Computed values

compound  symmetry  case  theory  result
Cd4S6SeZn3  R3m  at p = 3 GPa  Stillinger-Weber (force field)  lowest optical phonon frequency at Γ (imaginary shown as negative) 38.71 cm⁻¹
gallium orthovanadate (GaVO4)  C2/m  -  r²SCAN  lowest optical phonon frequency at Γ (imaginary shown as negative) 98.80 cm⁻¹; mean κ_lat (T = 300 K) 5.188 W/m-K; Tr(κ_L)/3 at 300 K with zero isotopic mass variance 5.194 W/m-K